Simulation summary

the study of adsorption in HSE06 (starting from r²SCAN's structures) gives Cu₄KAs₂ (0001) [R3̄m] an adsorption energy of H by HSE06 of 0.59 eV, an adsorption energy of CO by HSE06 of -0.18 eV and an adsorption energy of H less that of CO by HSE06 of 0.77 eV. the study of adsorption in HSE06 (starting from r²SCAN's structures) gives Ti₂PbBaO₆ (010) [Amm2] an adsorption energy of H by HSE06 of 0.32 eV. the study of adsorption in HSE06 (starting from r²SCAN's structures) gives Mo₃Ge (110) [P4₂/nbc] an adsorption energy of H by HSE06 of -0.78 eV, an adsorption energy of N by HSE06 of -0.58 eV and an adsorption energy of H less that of N by HSE06 of -0.21 eV. the study of adsorption in HSE06 (starting from r²SCAN's structures) gives Cd₃Li₂O₄ (101̄7) [R3̄m] (slab: large) (remark: at this coverage) an adsorption energy of H by HSE06 of -0.37 eV. the study of adsorption in HSE06 (starting from r²SCAN's structures) gives InEr₃Se₂ (010) [Immm] an adsorption energy of H by HSE06 of -0.38 eV. the study of adsorption in HSE06 (starting from r²SCAN's structures) gives Pd₂₀Na₃P₆ (111) [Fm3̄m] an adsorption energy of H by HSE06 of -0.53 eV, an adsorption energy of S by HSE06 of -1.271 eV and an adsorption energy of H less that of S by HSE06 of 0.74 eV. the study of adsorption in HSE06 (starting from r²SCAN's structures) predicts that NbPSe (010) [Immm] has an adsorption energy of H by HSE06 of -0.38 eV. the study of adsorption in HSE06 (starting from r²SCAN's structures) gives InPdSr (101) [Pnma] an adsorption energy of H by HSE06 of -0.29 eV, an adsorption energy of S by HSE06 of -1.961 eV and an adsorption energy of H less that of S by HSE06 of 1.67 eV. the study of adsorption in HSE06 (starting from r²SCAN's structures) predicts that GaIr₂La₂ (010) [Cmce] has an adsorption energy of H by HSE06 of -0.46 eV, an adsorption energy of S by HSE06 of -2.605 eV and an adsorption energy of H less that of S by HSE06 of 2.15 eV. the study of adsorption in HSE06 (starting from r²SCAN's structures) gives wurtzite GaP (101̄0) [P6₃mc] an adsorption energy of H by HSE06 of 0.32 eV. the study of adsorption in HSE06 (starting from r²SCAN's structures) predicts that the (11-22) surface of Zr5Sn3N [P63/mcm] has an adsorption energy of H by HSE06 of -1.24 eV. the study of adsorption in HSE06 (starting from r²SCAN's structures) predicts that chalcopyrite CdSiAs₂ (110) has an adsorption energy of H by HSE06 of 0.01 eV.